Simulation summary

In3Se2S2 (C2/m) was studied in r2SCAN+rVV10, where its current spin polarisation (positive for majority spin) equals 0.00 %, its square root of the Fermi-surface average of v_F² equals 8.20 10⁵ m/s, its minimum plasma energy ħω_p over all directions equals 1.80 eV, its bulk resistivity times mean free path, ρ_0λ equals 33.2 10⁻¹⁶ Ω m², its resistivity–mean free path product along the most favorable axis equals 24.4 10⁻¹⁶ Ω m² and its resistivity–mean free path product along the least favorable axis equals 117.1 10⁻¹⁶ Ω m².
Sc3SeS2 (P63/mmc) (spin-orbit: if heavy) was studied in phonons alone in r2SCAN, at 300 K, where its ρ_ph(300 K) equals 56.32 μΩ cm and its electron mean free path λ at 300 K (r2SCAN, with any SOC correction) equals 2.7 nm.
Within strained cells' stresses (r2SCAN), BaCaSn (Pnma) is found to have a longitudinal elastic constant supplied to AMSET of 56 GPa.
ErFe6Ge6 (P6/mmm) was studied in r2SCAN meta-GGA, where its volume per atom equals 14.2 Å3/atom.
Within AMSET without the carriers' screening of phonons (r2SCAN's bands fitted to HSE06's, with spin-orbit coupling), CsYZnTe3 (Cmcm) is found to have a fraction of electron scattering due to polar phonons in the pure crystal at 600 K of 99 %, an n-type power factor anisotropy at 600 K (AMSET, best-axis peak over worst-axis value at the same doping) of 346.5, a maximum n-type power factor along the best axis at 600 K (AMSET) of 14.9 μW/(cm K²), an electrical conductivity at an electron concentration of 10¹⁹ cm⁻³ and 600 K (AMSET) of 14 S/cm and an electron drift mobility μ computed using AMSET at a carrier density of 10¹⁹ cm⁻³ and 600 K of 9 cm²/Vs.
Within r2SCAN+rVV10, Ag2HgSnTe3S (Cm) is found to have a lattice thermal conductivity along the a axis at 300 K from the Boltzmann transport equation with r2SCAN of 0.38 W/(m K), a b-axis lattice thermal conductivity at 300 K from the Boltzmann transport equation with r2SCAN of 0.41 W/(m K), a lattice contribution to the c-axis thermal conductivity at 300 K from Boltzmann transport theory at the r2SCAN level of 0.39 W/(m K), a cutoff MFP giving half of the total lattice thermal conductivity at 300 K by the BTE with the r2SCAN meta-GGA of 20.4 nm, an isotopically pure average lattice thermal conductivity at 300 K (r2SCAN, BTE) of 0.39 W/(m K) and a r2SCAN BTE 4ph share of heat-carrying phonon scattering at T = 300 K of 38.3 %.
TlCuThSe3 (Cmcm) was studied in AMSET (on r2SCAN's bands), where its μ_e in the photodiode equals 5.6 cm²/Vs and its hole mobility in the photodiode equals 3.4 cm²/Vs.
MgCdSe2 (P-4m2) (temperature: 300, grain: 20) was studied in r2SCAN+rVV10, where its κ_L along the highest-κ direction at 300 K (r2SCAN, BTE) equals 7.25 W/(m K), its isotopically pure average lattice thermal conductivity at 300 K (r2SCAN, BTE) equals 7.05 W/(m K), its r2SCAN BTE 4ph share of heat-carrying phonon scattering at T = 300 K equals 20.8 %, its cutoff MFP giving half of the total lattice thermal conductivity at 300 K by the BTE with the r2SCAN meta-GGA equals 72.3 nm, its lattice thermal conductivity along the a axis at 300 K from the Boltzmann transport equation with r2SCAN equals 7.25 W/(m K) and its b-axis lattice thermal conductivity at 300 K from the Boltzmann transport equation with r2SCAN equals 7.25 W/(m K).
NiSn (P6/mmm) was studied in Meep, on r2SCAN, where its wire grid polarizer contrast ratio at 248 nm equals 28.9 dB and its transmittance of the wire-grid polariser at a wavelength of 248 nm equals 48 %.
La3ZrO (Pm-3m) was studied in r2SCAN+rVV10, where its magnetization M equals 0.00 Bohr magnetons per atom.
Within r2SCAN meta-GGA, a CaPr2(110) slab (I4/mmm) is found to have a surface formation energy of 0.72 J/m2.
Within HSE06 hybrid DFT, Cu3TaSe3S (R3m) is found to have a calculated energy gap of 2.51 eV.
BaAlF5 (P212121) was studied in r2SCAN meta-GGA, where its formation energy equals -4.07 eV/atom.
CuNbO3F (P-1) (temperature: 300, mass of: Nb, mass: 184.0) was studied in Boltzmann equation in the hybrid HSE06, with Nb's mass set to 184 (remark: without scattering by spins), where its HSE06 Boltzmann-transport mean phonon thermal conductivity at 300 K with mass substitution on one element equals 5.04 W/(m K), its phonon thermal conductivity κ_ph in the best heat-conducting direction at 300 K from HSE06 Boltzmann transport, with the mass of one atomic species altered equals 6.44 W/(m K), its HSE06 Boltzmann-transport lattice thermal conductivity κ_l along the poorest-conducting direction at 300 K after mass substitution on one element equals 2.25 W/(m K), its κ_ph along the most conductive direction divided by κ_ph along the least conductive at 300 K (Peierls–Boltzmann equation, HSE06, one element's mass artificially changed) equals 2.86, its average isotopically pure lattice thermal conductivity at 300 K (BTE, HSE06, atomic mass of one element changed) equals 5.05 W/(m K) and its HSE06 phonon BTE thermal conductivity in the a direction at 300 K with a modified mass for one atomic species equals 4.44 W/(m K).
a Cd2Zn2Te3Se(11-1) slab (C2) was studied in r2SCAN meta-GGA, where its surface formation energy equals 0.30 J/m2.
Ca7Sb3N2 (I4/mmm) was studied in r2SCAN meta-GGA, where its modulus of elasticity in shear equals 35 GPa and its elastic modulus equals 86 GPa.
Ca2In2SeS4 (P-3m1) was studied in HSE06+D3, where its magnetization M equals 0.00 Bohr magnetons per atom.
AgCrF4 (P21/c) was studied in r2SCAN meta-GGA, where its site magnetic moment (max.) equals 2.36 μB, its μ_0M equals 0.00 T and its E(lowest non-FM order) − E(FM) equals -1 meV per magnetic atom.
ErPO4 (I41/amd) was studied in HSE06 hybrid DFT (remark: 4f levels left out), where its calculated energy gap equals 8.09 eV.
CaCoIO6 (P312) was studied in r2SCAN meta-GGA, where its lattice thermal conductivity along the a axis at 300 K from the Boltzmann transport equation with r2SCAN equals 18.34 W/(m K), its b-axis lattice thermal conductivity at 300 K from the Boltzmann transport equation with r2SCAN equals 18.34 W/(m K), its lattice contribution to the c-axis thermal conductivity at 300 K from Boltzmann transport theory at the r2SCAN level equals 6.26 W/(m K), its cutoff MFP giving half of the total lattice thermal conductivity at 300 K by the BTE with the r2SCAN meta-GGA equals 39.6 nm, its isotopically pure average lattice thermal conductivity at 300 K (r2SCAN, BTE) equals 14.40 W/(m K) and its r2SCAN BTE 4ph share of heat-carrying phonon scattering at T = 300 K equals 3.4 %.
BaSrGdBiO6 (P-1) was studied in r2SCAN meta-GGA, where its modulus of elasticity in shear equals 62 GPa and its elastic modulus equals 160 GPa.
Within r2SCAN meta-GGA, Y4C2Cl5 (C2/m) (no spin) is found to have a formation energy of -1.87 eV/atom.
Cr3BO6 (Pnma) was studied in r2SCAN meta-GGA, where its cutoff MFP giving half of the total lattice thermal conductivity at 300 K by the BTE with the r2SCAN meta-GGA equals 137.2 nm and its r2SCAN BTE 4ph share of heat-carrying phonon scattering at T = 300 K equals 2.0 %.
a Ge4Te3Se(11-20) slab (R3m) was studied in r2SCAN meta-GGA, where its surface formation energy equals 0.28 J/m2.